cubic titanium orthosilicate (TiSiO4) in F-43m, P = 6 GPa by WC -> mean electron mass 3.28 m_e
monoclinic RbFeV2O7 in P2/c by PBE+U -> energy of formation -2.21 eV/atom
monoclinic Bi4PO4Cl in C2/m, -3% (001) biaxial strain by GGA-PBE -> longest distance from Bi to its first shell of neighbours 2.413 Å, strain normal to the (001) plane 2.120 %
Tm2Mn21B6 in Fm-3m by GGA-PBE -> energy of formation -0.13 eV/atom
CdSnGe2O7 in C2, -1% uniaxial strain along [100] by HSE06@PBE -> calculated band gap 3.62 eV
orthorhombic Ga3NSb2 in Imm2 by HSE -> calculated band gap 0.00 eV
tetragonal RuCuAl4 in P4/mmm, +1.5% (110) biaxial strain by SCAN -> density of states within about 0.2 eV of the Fermi level 0.338 states/eV per atom
tetragonal Sr4As2O in I4/mmm, under uniaxial strain of +3% in the [110] direction, other dimensions fixed by revPBE -> energy relative to the unstrained cell 6.585 meV/atom, uniaxial stress, positive in tension 2.360 GPa